With BEEF-vdW on rev-vdW-DF2 geometries, we obtain for an ordered monolayer of the thiol C11H25NS (R-SH → RS* + H*, R = 11-aminoundecyl, H* on a surface anion) on bare (-111)-oriented monoclinic HfO2 surface (areal density 4.58 nm⁻², 2-molecule supercell) (remark: this kind of calculation missed its lab check; such changes were mostly too negative; protons moved, so the layer isn't quite the equation's product) a work function change upon coating (vacuum level shift, no band bending) of -0.38 eV. Calculations on an ordered monolayer of the carboxylic acid C5H10O2 (R-COOH → RCOO* + H*, R = butyl, H* on a surface anion) on bare α-Al2O3(0001) (5.11 molecules per nm², 1 per cell) with rev-vdW-DF2 (remark: this kind of calculation missed its lab check; such changes were mostly too negative) yield a work function change upon coating (vacuum level shift, no band bending) of -0.37 eV. Calculations on an ordered monolayer of the thiol C8H18S (R-SH → RS* + ½ H2, R = octyl) on pristine Cu(111) (areal density 5.21 nm⁻², 2-molecule supercell) with rev-vdW-DF2 (remark: this kind of calculation missed its lab check; without the metal adatoms that real thiolates bind; such changes were mostly too negative) yield a work-function modification Δϕ due to the coating of -1.40 eV. Calculations on an ordered monolayer of the carboxylic acid C9H18O2 (R-COOH → RCOO* + ½ H2, R = octyl) on pristine Ru(0001) (areal density 3.97 nm⁻², 1-molecule supercell) with BEEF-vdW on rev-vdW-DF2 geometries (remark: this kind of calculation missed its lab check; such changes were mostly too negative) yield a work-function modification Δϕ due to the coating of -1.43 eV. With optB88-vdW on rev-vdW-DF2 geometries, we obtain for an ordered monolayer of the alkene C12H7F17 (Si-H* + R-CH=CH2 → Si-CH2CH2R*, R = 1H,1H,2H,2H-perfluorodecyl) on (111)-oriented silicon passivated with one hydrogen atom on each topmost atom (areal density 2.61 nm⁻², 1-molecule supercell) (remark: this kind of calculation missed its lab check; such changes were mostly too negative) a work function change upon coating (vacuum level shift, no band bending) of 0.53 eV. Calculations on an ordered monolayer of the carboxylic acid C5H10O2 (R-COOH → RCOO* + ½ H2, R = butyl) on pristine Co(0001) (areal density 5.44 nm⁻², 2-molecule supercell) with optB88-vdW on rev-vdW-DF2 geometries (remark: this kind of calculation missed its lab check; such changes were mostly too negative; noisy by about 0.05 eV) yield a work-function modification Δϕ due to the coating of -1.52 eV. Calculations on an ordered monolayer of the amine C4H11N (R-NH2 → RNH2*, R = butyl) on pristine Cu2O(111) (areal density 4.84 nm⁻², 3-molecule supercell) with optB88-vdW on rev-vdW-DF2 geometries (remark: this kind of calculation missed its lab check; such changes were mostly too negative; a non-stoichiometric surface may be more stable; not every molecule is bonded to the surface; includes a rearrangement of the surface) yield a work function change upon coating (vacuum level shift, no band bending) of -2.49 eV. With rev-vdW-DF2, we obtain for an ordered monolayer of the sulfonic acid C12H26O3S (R-SO3H → RSO3* + H*, R = dodecyl, H* on a surface anion) on bare (001)-oriented monoclinic WO3 surface (areal density 1.84 nm⁻², 1-molecule supercell) (remark: this kind of calculation missed its lab check; such changes were mostly too negative; protons moved, so the layer isn't quite the equation's product) a work function change upon coating (vacuum level shift, no band bending) of -0.61 eV. Calculations on an ordered monolayer of the alcohol C4H10O (R-OH → RO* + ½ H2, R = butyl) on pristine W(110) (areal density 3.54 nm⁻², 1-molecule supercell) with BEEF-vdW on rev-vdW-DF2 geometries (remark: this kind of calculation missed its lab check; such changes were mostly too negative) yield a work-function modification Δϕ due to the coating of -1.96 eV. With optB88-vdW on rev-vdW-DF2 geometries, we obtain for an ordered monolayer of the sulfonic acid C6H6O3S (R-SO3H → RSO3* + H*, R = phenyl, H* on a surface anion) on clean (101) facet of anatase-phase TiO2 (areal density 3.45 nm⁻², 2-molecule supercell) (remark: this kind of calculation missed its lab check; such changes were mostly too negative) a work function change upon coating (vacuum level shift, no band bending) of -1.16 eV. With r2SCAN+rVV10 on rev-vdW-DF2 geometries, we obtain for an ordered monolayer of the amine C10H6F17N (R-NH2 → RNH2*, R = 1H,1H,2H,2H-perfluorodecyl) on pristine Mo(110) (areal density 3.58 nm⁻², 1-molecule supercell) (remark: this kind of calculation missed its lab check; such changes were mostly too negative) a work-function modification Δϕ due to the coating of -1.26 eV. With r2SCAN+rVV10 on rev-vdW-DF2 geometries, we obtain for an ordered monolayer of the carboxylic acid C7H6O2 (R-COOH → RCOO* + ½ H2, R = phenyl) on bare TiN(100) (4.48 molecules per nm², 2 per cell) (remark: this kind of calculation missed its lab check; such changes were mostly too negative) a work-function modification Δϕ due to the coating of -0.08 eV.